Formula & System & Functional & Shortest bond from adsorbate N to surface Mg [Å] & Shortest bond from adsorbate Ti to surface O [Å] & Largest change in Ti-N bond length on adsorption [Å] & Largest change in C-N bond length on adsorption [Å] & Largest change in C-H bond length on adsorption [Å] \\
\hline
Ti(NMe2)4 adsorbed on bare MgO(100) & coverage 0.71 per nm², intact & r2SCAN+rVV10 & 2.32 & 2.19 & 0.138 & 0.020 & -0.012 \\